formula	space group	case	theory	remark	result
Ba2ZnWO6	Fm-3m	(100) surface, ending in half a plane of Ba over O	DFT (r2SCAN)	-	surface energy σ 1.15 J m⁻²
trigonal ErH₃	-	(0001)-oriented surface, terminated by 3 H over H	DFT (r2SCAN)	-	mean in-plane tensile surface stress 1.4 N/m
La3SbS6	Cmc21	S on Sb's site	r²SCAN+rVV10 with HSE06 band edges	further charges may be stable	number of unpaired electrons (q = 0) 1; number of unpaired electrons (q = -1) 0.00
Zn$_2$PtBa$_2$(20$\bar{1}$)	C2/m	outermost layer Zn, subsurface Ba	DFT (r2SCAN)	-	vacuum work function 2.36 eV
orthorhombic CaZrO3	Pnma	interstitial Ca, in the growth that favours it most	r²SCAN with HSE06 band edges	-	charge-state +2 formation energy (E$_F$ at the VB maximum) -4.49 eV
chalcopyrite BeGeN$_2$	-	Be vacancy	hybrid DFT (HSE06)	-	(+3/+2) triple donor level above the valence band 0.01 eV; (+3/+2) triple donor level below the conduction band 4.45 eV; (+2/+1) double donor level above the valence band 0.93 eV; (+2/+1) double donor level below the conduction band 3.53 eV; (+1/0) donor level above the valence band 0.99 eV; donor ionization energy (+1/0) 3.47 eV
Cd$_4$Te$_2$SeS	I$\bar{4}$2m	N atom occupying a S lattice site, in the growth that favours it most	r²SCAN+rVV10 with HSE06 band edges	-	ΔH$_f$ (E$_F$ = E$_{VBM}$ + E$_g$/2) 2.74 eV
In$_2$TeSe$_4$	I4/m	native Se interstitial	r²SCAN+rVV10 with HSE06 band edges	-	number of unpaired electrons (q = +2) 0.00; number of unpaired electrons (q = +1) 1; number of unpaired electrons (q = 0) 0.00; number of unpaired electrons (q = -2) 0.00
TeSeO$_4$(010)	Cc	outermost layer O, subsurface TeO$_2$, from the bulk band edges	hybrid DFT (HSE06)	-	E$_{vac}$ − E$_{CBM}$ 3.74 eV
CuAs$_2$O$_6$(100)	C2/c	outermost layer O, subsurface O, As and O, from the bulk band edges	hybrid DFT (HSE06)	-	VBM depth below vacuum 9.95 eV
ThRhSb	F-43m	(111) surface, ending in Sb over Rh, from the bulk band edges	r²SCAN+rVV10	-	E$_{vac}$ − E$_{CBM}$ 4.48 eV
C12H10Dy2O16	P-1	S on O's site, site 2i at 0.19 0.44 0.43	r²SCAN+rVV10 with HSE06 band edges	-	zero-phonon line for electron capture in charge state +1 3.67 eV; d$_{FC}$ (electron capture, initial charge state +1) 0.92 eV; average vibrational quantum for electron capture by a centre of charge +1 94 meV; classical electron capture barrier ΔE$_b$ (initial charge +1) 2.07 eV; free-to-bound emission peak (radiative electron capture, initial q = +1) 2.75 eV; emission FWHM at 300 K for electron capture in charge state +1 0.71 eV
fluorite-type NiSi$_2$	-	vacancy-assisted diffusion of substitutional In on Ni sites	DFT (r2SCAN)	In r2SCAN the search met a form with two or more host atoms on other elements' sites, 3.3 eV under the path's top	3D migration barrier 3.83 eV
InAgTeSe(110)	I2$_1$2$_1$2$_1$	outermost layer AgInSe$_2$, subsurface AgInTe$_2$, from the bulk band edges	hybrid DFT (HSE06)	-	E$_{vac}$ − E$_{CBM}$ 4.80 eV
MoS$_{1.273}$Te$_{0.727}$	R3m	chemically disordered alloy	r²SCAN+rVV10	-	E$_{mix}$ 26.5 meV/atom; interaction parameter of mixing Ω$_{mix}$ 0.172 eV per shared site; crystal density 5.90 g/cm3; relative volume deviation from Vegard's law 4.4 %
alpha-V$_2$Mg$_2$O$_7$	-	Li atom occupying a Mg lattice site, site 4e at 0.31 0.11 0.18	DD-RSH-CAM	-	(+1/0) donor level above the valence band 1.71 eV; donor ionization energy (+1/0) 4.96 eV; acceptor ionization energy (0/-1) 2.32 eV; (0/-1) acceptor level below the conduction band 4.35 eV
Mg4Sb2O9	P-3c1	Mg on Sb's site	r²SCAN with HSE06 band edges	further charges may be stable	number of unpaired electrons (q = -1) 2; number of unpaired electrons (q = -2) 1; number of unpaired electrons (q = -3) 0.00
Al$_7$Sr$_6$O$_{16}$(211)	I$\bar{4}$3d	outermost layer O, subsurface SrO$_2$	DFT (r2SCAN)	-	vacuum work function 3.07 eV
AgV$_2$P$_4$O$_{14}$(001)	P$\bar{1}$	outermost layer a half-occupied layer of AgV, subsurface O	DFT (r2SCAN)	-	displacement of surface silver atoms away from the middle of the slab -0.45 Å; displacement of surface vanadium atoms away from the middle of the slab -0.55 Å
NiSb$_2$F$_{12}$	P$\bar{1}$	-	r²SCAN+U+rVV10	-	energy of exfoliation 18.4 meV Å⁻²; exfoliation energy 29 meV/atom; IE (monolayer) 10.74 eV
Ga$_2$AuCuO$_4$	P$\bar{6}$m2	Mg atom occupying a Cu lattice site, in the growth that favours it most	r²SCAN with HSE06 band edges	further charges may be stable	charge-state +1 formation energy (E$_F$ at the VB maximum) 2.07 eV; charge-state 0 formation energy (E$_F$ at the VB maximum) 3.51 eV
Ga$_3$Pd$_5$(100)	Pbam	outermost layer Pd, subsurface Ga	DFT (r2SCAN)	-	surface energy σ 1.30 J m⁻²
Cd$_7$HgTe$_8$(110)	F$\bar{4}$3m	outermost layer HgCd$_3$Te$_4$, subsurface Cd$_4$Te$_4$, from the bulk band edges	r²SCAN+rVV10	-	VBM depth below vacuum 5.48 eV
Ni$_4$Fe(101)	I4/m	outermost layer a half-occupied layer of Fe, subsurface Ni	DFT (r2SCAN)	-	surface energy σ 2.61 J m⁻²
zinc-blende GeSi	-	Ta atom occupying a Ge lattice site	r²SCAN with HSE06 band edges	-	emission FWHM at 300 K for electron capture in charge state 0 0.18 eV
AlGa$_7$Sb$_8$	F$\bar{4}$3m	native Sb interstitial	r²SCAN+rVV10 with HSE06 band edges	-	zero-phonon line for hole capture in charge state -1 0.69 eV; Franck–Condon relaxation energy on hole trapping by the -1 charge state 0.11 eV; average phonon energy ⟨ħω⟩ for hole trapping at a defect of charge -1 21 meV; lower limit of the Huang-Rhys parameter for hole capture at q = -1 5.3; classical energy barrier for hole capture by multiphonon emission at charge -1 0.76 eV; peak emission energy E$_{em}$ for hole capture at charge -1 (if radiative) 0.58 eV
RhGdSi(100)	Pnma	outermost layer a half-occupied layer of Gd, subsurface a half-occupied layer of Gd and Rh	DFT (r2SCAN)	-	mean in-plane tensile surface stress 1.6 N/m
monteponite (CdO)	-	-	DFT (r2SCAN)	-	nearest-neighbour Cd–O distance 2.35 Å
SrGaAlSe₄	P4/nbm, #125	neutral selenium vacancy defect (v(Se)), Se-rich	r²SCAN+rVV10	-	formation energy E$_f$ 3.08 eV
PtRhNb$_2$(101)	I4/mmm	outermost layer Rh, subsurface Nb	DFT (r2SCAN)	-	vacuum work function 4.38 eV
RhY$_2$Si$_3$(10$\bar{1}$1)	P6$_3$/mmc	outermost layer 3 Si, subsurface Rh and 4 Y	DFT (r2SCAN)	-	surface energy σ 1.36 J m⁻²
cuprite Cu$_2$O	-	interstitial H diffusion, charge state +1	hybrid DFT (HSE06)	-	3D migration barrier 0.17 eV